Computed values

compound  symmetry  system  theory  E(ε) − E(0) [meV per atom]  average in-plane stress (σxx + σyy)/2 (tensile > 0) [GPa]
SnAlAgS4  I-4, no. 82  +1.6% biaxial strain in the (001) plane, other dimensions held  DFT (LDA)  2.481  1.171